First-principles data

a-InGaZnO (In:Ga:Zn = 1:4:1), O atom (bonded to 2 Ga and 2 Zn; 2.44 Å from the defect) at an O vacancy holding one H (charge -1; as H on metal; the missing O was bonded to 3 Ga; nearest metals Ga at 1.8 Å, Ga at 2.0 Å, Ga at 2.3 Å, In at 2.8 Å and Ga at 2.9 Å) by r²SCAN (remark: not checked against measurements; a learned potential made the glass; metals trap two of the electrons, and in HSE06 such forms are almost never as stable as charge +1; includes a lasting rearrangement of the glass; without the cell's charged background, about 0.2 eV higher per unit of positive charge; with the core hole its sign may differ) → O 1s BE shift (initial state only) vs. mean O BE of the defect-free film 0.64 eV, change in the atom's initial-state O 1s binding energy on introducing the defect 0.01 eV
fluorine substituting for oxygen in amorphous InGaZnO<sub>4</sub> by HSE06 (relaxed in HSE06) (remark: a learned potential made the glass; not checked against measurements) → O vacancy filling energy standard deviation across sites (½F<sub>2</sub> as the source, initial charge 0, final charge +1, Fermi energy at the CBM) 0.41 eV, O vacancy filling energy standard deviation across sites (½F<sub>2</sub> as the source, initial charge +2, final charge +1, Fermi energy at the CBM) 0.46 eV
amorphous In-Ga oxide (In:Ga = 1:5), O atom (of those within 4 Å) whose 1s level changes most at interstitial H (charge -1) by LAK ΔSCF on r2SCAN geometries (remark: not checked against measurements; a learned potential made the glass; some sites include a lasting rearrangement of the glass; most sites probably have a lower form) → 1-sigma scatter of the oxygen 1s core-electron binding energy shift (ΔCEBE) across 8 sites 0.40 eV
one layer of PtS<sub>2</sub> placed on one layer of In<sub>2</sub>Se<sub>3</sub> in its polar α phase, 2×2 on √3×√3 cells, rotated by 30°, the polar layer strained to fit, as the polar layer's dipole switches from away from PtS2 to toward it by rev-vdW-DF2 with spin-orbit coupling (remark: not checked against measurements) → relative electrostatic potential shift ΔV<sub>avg</sub> (PtS<sub>2</sub> atomic-site average minus polar-layer atomic-site average) 1.054 V
the aqueous half-reaction [CrO2Cl(OH)] + 2 H2O + 3 H⁺ + 3 e⁻ ⇌ [CrCl(OH)2(H2O)3] by LC-ωPBE-D3(BJ)/SMD//B3LYP-D4 with no outer waters (remark: the same calculation in ωB97M-V/SMD missed its lab check; the method's mean absolute error on like measurements is 0.44 V) → standard reduction potential vs. SHE 1.43 V
Ta at the Σ5 symmetric tilt grain boundary on the (310) plane with [001] tilt axis in fcc Rh, 0.91 nm² per solute atom by GGA-PBEsol (remark: only its sign in r2SCAN was checked against measurements) → Rice-Wang change in cleavage work per impurity atom (negative when embrittling), impurity at its minimum-energy site on either cleaved surface -0.15 eV
α-cristobalite SiO<sub>2</sub>(101) with a single-silanol density of 4.9 nm⁻², band of the rock of CH3 bonded to C (mixed with the antisymmetric N-C stretch of CH3 bonded to N; the highest in wavenumber of 4 such; one mode per cell) at the reacting site after the step O-H* + Mo(NtBu)2(NMe2)2 → O-Mo(NtBu)2(NMe2)* + HNMe2, simulation cell of 1.6 nm² by r2SCAN+rVV10 (remark: such values missed their lab check in r2SCAN+rVV10; the product may have lower forms) → harmonic wavenumber 1176 cm⁻¹
(Zn, W)-codoped w-AlN with Zn on 25% and W on 8.33% of cation sites, zero external stress, single Al<sub>32</sub>Zn<sub>12</sub>W<sub>4</sub>N<sub>48</sub> SQS cell, concerted ferroelectric switching via layered hexagonal geometry by HSE06 on r2SCAN+rVV10 geometries (remark: a structure wasn't relaxed in its final electronic state; an electronic state is unsure; a structure has almost no gap, so the k-mesh may be too coarse) → theoretical bandgap energy (at the transition state) 0.00 eV
a-InGaZnO (In:Ga:Zn = 2:1:1), O atom (bonded to 2 In, 1 Ga and 1 Zn; 3.38 Å from the defect) at an O vacancy (charge +2; the missing O was bonded to 2 In, 1 Ga and 1 Zn; nearest metals Zn at 2.2 Å, Ga at 2.4 Å, In at 2.4 Å, In at 2.6 Å and Zn at 3.5 Å) by HSE06 on r2SCAN geometries (remark: such values missed their lab check; a learned potential made the glass) → C_Q(¹⁷O) -2.47 MHz
step HI(ad) + O(ad) → OH(ad) + I(ad) on the Si termination of PtSi(011) (axis convention b < a < c) by optB88-vdW//rev-vdW-DF2 (remark: the same calculation in rev-vdW-DF2 missed its lab check; the surface itself rearranges) → transition-state energy relative to the separately adsorbed reactants 0.00 eV
aqueous conversion of [Ce(HSO4)(H2O)7]²⁺ (square antiprismatic, doublet, ligand bound by 1 sulfuryl O, protonated at sulfuryl O) to [Ce(HSO4)(H2O)7]²⁺ (capped square antiprismatic, doublet, ligand bound by 2 sulfuryl O, protonated at sulfuryl O), ligand, in any protonation state: sulfate by ωB97M-V/SMD//B3LYP-D4 with no outer waters (remark: not checked against measurements) → standard-state Gibbs free energy change (25 °C) 3.3 kJ mol⁻¹
CsCl-type OsSi by r2SCAN + Boltzmann transport with electron-phonon scattering (remark: this method missed its lab check on Hall coefficients for a constant mean free path) → 295 K ordinary Hall coeff. (low field, − for electrons, + for holes) 2.12 ×10⁻¹⁰ m³/C, phonon-limited Hall mobility μ<sub>H</sub> at 295 K 47 cm2/V·s
the reaction Ru(acac)(CO)2* → Ru(CO)2* + acac* on Ru(10-11), acac: acetylacetonate by optB88-vdW//rev-vdW-DF2 (remark: the same calculation in rev-vdW-DF2 missed its lab check) → intrinsic activation energy of the surface step, from the adsorbed reactant 1.21 eV
gas-phase reaction Si(CH2tBu)(NMe2)3 → Si(NMe2)3 + CH2tBu by a collision-limit estimate on ωB97M-V//PBE0-D3(BJ) (remark: not checked against measurements) → log₁₀ of the upper-bound high-pressure-limit rate coefficient in s⁻¹ at 200 °C -19.9, log₁₀ of the upper-bound high-pressure-limit rate coefficient in s⁻¹ at 300 °C -12.6, log₁₀ of the upper-bound high-pressure-limit rate coefficient in s⁻¹ at 400 °C -7.5
diamond (C), substitutional antimony, charge +1, defect conc. 1E20 cm-3, w/o free-carrier scattering by PBEsol (partly with r2SCAN force constants) + T-matrix and Boltzmann transport (remark: the same calculation in r2SCAN missed its lab check on dopants that give free carriers; from a small supercell, whose images affect the defect strongly) → average phonon-defect scattering rate at 4 THz due to the mass difference only 7.3 ns⁻¹, average phonon-defect scattering rate at 6 THz due to the mass difference only 150 ns⁻¹, average phonon-defect scattering rate at 8 THz due to the mass difference only 780 ns⁻¹, average phonon-defect scattering rate at 12 THz due to the mass difference only 96 ns⁻¹, average phonon-defect scattering rate at 16 THz due to the mass difference only 59 ns⁻¹, average phonon-defect scattering rate at 24 THz due to the mass difference only 80 ns⁻¹
dissociation of adsorbed CH<sub>2</sub>CNHCH into adsorbed CH<sub>2</sub>CNHC and H on the Co/Si-terminated CoSi(100) surface by optB88-vdW//rev-vdW-DF2 (remark: the same calculation in rev-vdW-DF2 missed its lab check) → intrinsic activation energy of the surface step, from the adsorbed reactant 0.98 eV